When the Sr_La defect in NaCl-type lanthanum monophosphide (1 out of 16) is calculated with DFT (PBEsol), the a-axis length is 5.986 angstrom, the average distance from the impurity site to the 6 nearest atoms is 3.055 angstrom and the change in cell volume per atom is 0.398 %.

We ran PET-OMat-S+D3(BJ) (machine-learned potential) on the (10-10) surface plane of delafossite copper indium oxide in R-3m (slab thickness = 4.8 Å) and found that its γ_surf is 1.55 J/m^2.

We ran DFT (PBE) on a neutral Ga vacancy (site 5 of 5) in Ga5Al3N8 in P3m1 (48-atom cell, from the pure elements) and found that its ΔE_f is 7.02 eV.

When the (110) surface plane of chalcopyrite magnesium silicon arsenide (slab thickness = 10.5 Å) is calculated with HSE06@PBE, the ionization energy is 5.59 eV.